Computed values

crystal	system	functional	remark	result
CCCHO* → HCO* + C2* on Ir(100)	-	optB88-vdW//rev-vdW-DF2	not checked against measurements	reaction energy (each species adsorbed separately) 0.06 eV
reaction SiCH2CHCH2* → CH2CHCH2* + Si* on Ni/Si-terminated NiSi(010) (axes b < a < c)	-	rev-vdW-DF2	not checked against measurements	reaction energy (each species adsorbed separately) -0.09 eV
the reaction Al(C2H5)(dmap)* → Al(C2H5)* + dmap* on Al-terminated NiAl(100)	dmap: 1-dimethylamino-2-propoxide	r2SCAN+rVV10//rev-vdW-DF2	this method puts whole depositions too far uphill	reaction energy (each species adsorbed separately) -0.29 eV
(0001) surface of β-Si3N4 with 6.0 NH2 nm⁻² and 6.0 NH nm⁻²	etch step (*N)2TiF2 + HF(g) + H2O(g) → (*N)TiF3 + *NH + H2O(g) (HF breaking the Ti-N back bond, with H2O as the proton's relay; once the site has reacted with 1 HF; Ti in place of the reacting Si atom; the site also has a dative bond to *NH2), cell area 1.50 nm²	ωB97M-V//r2SCAN+rVV10	not checked against measurements; other bonds change too	reaction energy (from the separated reactants to the separated products, at the best site found) -1.62 eV
Hf(NH3)I2* dissociation into HfI2* and NH3* on the Hf/N-terminated HfN(100) surface	-	rev-vdW-DF2	this method puts whole depositions too far uphill	reaction energy (each species adsorbed separately) -0.14 eV
bare bixbyite In2O3(111)	ligand transfer O* + CF4 → O-CF3* + F*, which hands F to a top In atom (originally bonded to 5 O), 1.78 nm² cell	RPBE//r2SCAN+rVV10	not checked against measurements; the ligand ends on another atom	reaction energy (from the separated reactants to the product) -1.08 eV
amorphous Ga2O3 network	reaction Ga-O + H2 → Ga-H + H-O of one molecule with one Ga-O bond, arithmetic mean across 3 typical bonds	PBE0-D3(BJ) on r2SCAN+rVV10 geometries	the same calculation in r2SCAN+rVV10 missed its lab check on reaction energies; a learned potential made the glass; the search is unsure in glasses with a metal; reducing the cations instead may be far more favourable; at some sites the attacked bond doesn't fully break	reaction energy (from the free gas and the empty glass, negative if favourable) 1.01 eV
reaction Al(N(CH3)2)3* → Al(N(CH3)2)2* + N(CH3)2* on Al/Cu-terminated η2-CuAl(001) (axes b < c < a)	-	optB88-vdW//rev-vdW-DF2	this method puts whole depositions too far uphill	reaction energy (each species adsorbed separately) -0.31 eV
amorphous Al2SiO5 network	reaction Si-O + H2 → Si-H + H-O of one molecule with one Si-O bond, arithmetic mean across 3 typical bonds	rev-vdW-DF2 on r2SCAN+rVV10 geometries	the same calculation in r2SCAN+rVV10 missed its lab check on reaction energies; a learned potential made the glass; the search is unsure in glasses with a metal; at some sites the attacked bond doesn't fully break	reaction energy (from the free gas and the empty glass, negative if favourable) 1.44 eV
the reaction CN* → C* + N* on Al/Co-terminated CoAl(110)	-	r2SCAN+rVV10//rev-vdW-DF2	not checked against measurements; the slab's lower magnetic state isn't used	reaction energy (each species adsorbed separately) -0.22 eV
cleavage of Al(CH3)2ClI* into Al(CH3)2Cl* + I* on a D0₂₃ ZrAl3(110) slab terminated by Al	-	rev-vdW-DF2	this method puts whole depositions too far uphill	reaction energy (each species adsorbed separately) -0.58 eV
amorphous LaAlO3 network	reaction Al-O + HF → Al-F + H-O of one molecule with one Al-O bond, attack on Al in one AlO4 unit, breaking a representative 1.77 Å bond to O with 1 Al and 3 La neighbors at 98°, 101° and 139° to that bond	r2SCAN+rVV10	this method missed its lab check on reaction energies; a learned potential made the glass; other bonds change too; the search is unsure in glasses with a metal; the molecule falls apart with no barrier; the attacked bond doesn't fully break; includes a lasting rearrangement of the glass	reaction energy (from the free gas and the empty glass, negative if favourable) -0.28 eV
hydroxylated rutile SnO2 (110) surface with terminal and bridging OH densities of 4.7 and 4.7 nm⁻² respectively	reaction O-H* + O-SnCl3* → (O)2SnCl2* + HCl (later ligand exchange; following O-H* + SnCl4 → O-SnCl3* + HCl; the grafted Sn is bonded to one O and one OH of the surface), surface supercell of 1.29 nm²	HSE06-D3(BJ)//r2SCAN+rVV10	not checked against measurements; sensitive to the slab's thickness	reaction energy (to the separated products) 1.32 eV; reaction energy (to the adsorbed products, before desorption) 0.81 eV; desorption energy of the gaseous product 0.51 eV
hydroxylated anatase TiO2(001) (4.7 terminal OH nm⁻²)	reaction O-Ti(NMe2)3* → O-TiH(NMe2)2* + MeN=CH2 (β-hydride elimination; following O-H* + Ti(NMe2)4 → O-Ti(NMe2)3* + HNMe2; the grafted Ti is bonded to one O of the surface), surface supercell of 1.28 nm²	HSE06-D3(BJ)//r2SCAN+rVV10	not checked against measurements; the starting surface has a lower form	reaction energy (to the separated products) 2.64 eV; reaction energy (to the separated products, at the best site found) 2.30 eV; reaction energy (to the adsorbed products, before desorption) 1.80 eV; desorption energy of the gaseous product 0.84 eV
bare InAs(110) surface	etch step (*As)2(*AsCl)InCl → the surface without it + InCl(g) (InCl leaving; once the site has reacted with 1 Cl2), cell area 1.57 nm²	RPBE//r2SCAN+rVV10	not checked against measurements; other bonds change too	reaction energy (to the separated products) 1.16 eV; desorption energy of the gaseous product 0.25 eV
SiHCl3* → SiHCl2* + Cl* step on Si-terminated t-MoSi2(112) at a (CH3)3CN precoverage of 2.4 nm⁻²	A = 1.65 nm²	r2SCAN+rVV10//rev-vdW-DF2	not checked against measurements; the layer rearranges into a higher form than its reference, and a lower one may exist	reaction energy (each species adsorbed separately) -0.95 eV
hydroxylated monoclinic HfO2(-111), with 2.3 terminal OH and 2.3 bridging OH per nm²	reaction O-H* + WCl5 → O-WCl4* + HCl (first ligand exchange), 1.31 nm² cell	RPBE//r2SCAN+rVV10	not checked against measurements; a surface atom is also pulled from its site	reaction energy (from the separated reactants to the separated products, at the best site found) -0.72 eV
loss of one H atom from adsorbed CH3CH(CH3)NCCH3 to the surface, forming CH3C(CH3)NCCH3* and H*, on Al-terminated Ni2Al3(10-11)	-	RPBE//rev-vdW-DF2	not checked against measurements	reaction energy (each species adsorbed separately) 0.21 eV
surface reaction H2O* ⟶ OH* + H* over Si-terminated MnP-type RhSi (011) (b < a < c) bearing 12.6 Si per nm² of precoverage	A = 1.58 nm²	RPBE//rev-vdW-DF2	not checked against measurements; the surface itself rearranges; the layer rearranges into a higher form than its reference, and a lower one may exist; the search may have missed a lower arrangement of the layer	reaction energy (each species adsorbed separately) -1.06 eV
the reaction Cu(CH3NC(CH2)NCH3)* → Cu* + CH3NC(CH2)NCH3* on Al/Cu-terminated θ-CuAl2(101)	-	optB88-vdW//rev-vdW-DF2	this method puts whole depositions too far uphill	reaction energy (each species adsorbed separately) -0.04 eV
H-terminated Si(001)-(2×1) stepped surface whose SB step edges are rebonded	reaction SiH3(g) + H* → SiH4(g) (abstraction by a radical) at a surface Si atom that is rebonded to a step, surface supercell of 4.73 nm²	HSE06-D3(BJ)//r2SCAN+rVV10 with a CCSD(T) cluster correction	not checked against measurements	reaction energy (from the separated reactants to the separated products) -0.54 eV; reaction energy (from the separated reactants to the adsorbed products, before desorption) -0.82 eV; desorption energy of the gaseous product 0.28 eV
clean monoclinic ZrO2(001) surface	etch step *ZrCl2 + HCl(g) → *ZrCl2-Cl + H (on 1 O), where Cl is shared with Zr (HCl splitting its H-Cl bond; once the site has reacted with 2 HCl), in-plane cell area of 1.07 nm²	RPBE//r2SCAN+rVV10	not checked against measurements; the surface is metastable, as it has a lower form	reaction energy (from the separated reactants to the product) -0.33 eV; energy of the same dissociation (from the separated reactants to its lowest product found, which may be bonded otherwise than in the equation) -0.49 eV
amorphous GeS2 network	reaction S-S + NH3 → S-NH2 + H-S of one molecule with one S-S bond, at one 2.06 Å bond picked as typical, with the attacked S bonded to 2 S, and the leaving S to 1 S and 1 Ge at an angle of 96° to the bond	rev-vdW-DF2 on r2SCAN+rVV10 geometries	the same calculation in r2SCAN+rVV10 missed its lab check on reaction energies; a learned potential made the glass	reaction energy (from the free gas and the empty glass, negative if favourable) 0.18 eV
the reaction AlH2(Me-amd)* → AlH(Me-amd)* + H* on Co(0001)	Me-amd: N,N'-dimethylacetamidinate	rev-vdW-DF2	this method puts whole depositions too far uphill	reaction energy (each species adsorbed separately) -0.75 eV
*N2H4 → *NH2NH + *H on (CH3)3CN*-precovered Mo(321), 3.0 (CH3)3CN* nm⁻²	A = 1.67 nm²	RPBE//rev-vdW-DF2	not checked against measurements; the layer rearranges into a lower form than its reference; the layer has a lower arrangement that the search missed; the search may have missed a lower arrangement of the layer	reaction energy (each species adsorbed separately) -0.96 eV
loss of one H atom from adsorbed CH3CO to the Pt(111) surface, leaving CH2CO* and H*	-	RPBE//rev-vdW-DF2	not checked against measurements	reaction energy (each species adsorbed separately) 0.08 eV
elementary step SiH2CH3* → CH3* + SiH2* over Si/Ti-terminated C54-TiSi2(131) with lattice axes ordered a < b < c	-	rev-vdW-DF2	not checked against measurements	reaction energy (each species adsorbed separately) 0.15 eV
LaF3 (0001) surface	ligand transfer F* + SiF2Cl2 → Cl* + SiF3Cl, which hands Cl to a top La atom (originally bonded to 9 F), cell area 1.33 nm²	RPBE//r2SCAN+rVV10	not checked against measurements; other bonds change too	reaction energy (from the most strongly bound state found to the separated products) -0.35 eV
otherwise clean Si0.5Ge0.5(001)(2×1) of an unrelaxed epilayer lattice-locked to silicon, −2.0% biaxial strain	reaction SiHCl* → SiCl* + H* (decomposition of an adsorbed fragment; the group's H moves to a surface Si atom that is two bonds from its site) bridging the two atoms of one dimer (Si and Si), surface supercell of 2.36 nm²	r2SCAN+rVV10	not checked against measurements; one random arrangement of the alloy	reaction energy 0.08 eV
bare GaN(10-10)	etch step CCl4(g) → CCl3 (on 2 Ga) + Cl (on 1 Ga), where the CCl3 is held only through its Cl, with no bond from its C to the surface (CCl4 breaking its C-Cl bond), 0.99 nm² cell	HSE06-D3(BJ)//r2SCAN+rVV10	not checked against measurements; a far lower form of the product probably exists; the path was followed in a higher electronic state	reaction energy (from the separated reactants to the product) -0.89 eV
organosilicate glass (SiCOH) with 25% of the bridging O atoms replaced by CH2 (Si32C16O48H32 supercell)	reaction Si-C + H2S → Si-SH + H-C of one molecule with one Si-C bond, for one representative 1.86 Å Si–C bond, attacked Si coordinated by 2 O and 2 C, leaving C by 2 H and 2 Si, at 107°, 110° and 115° to the breaking bond	PBE0-D3(BJ) on r2SCAN+rVV10 geometries	the same calculation in r2SCAN+rVV10 missed its lab check on reaction energies; the glass is a bond-switching model	reaction energy (from the free gas and the empty glass, negative if favourable) 0.47 eV
reaction Ru(C2H5)Cp(CO)2* + H* → Ru(C2H5)(CO)2* + CpH* on Ru(10-11)	-	rev-vdW-DF2	this method puts whole depositions too far uphill	reaction energy (each species adsorbed separately) -0.85 eV